crystal  space group  system  method  nearest-neighbour I–Sb distance, charge state -1 [Å]  iodine displacement from the lattice site in the -1 charge state [Å]
orthorhombic Sb2Se3  Pnma  I on Se's site, on the 4c site with 3 Sb neighbours at a mean 2.76 Å  r2SCAN+rVV10  3.11  0.25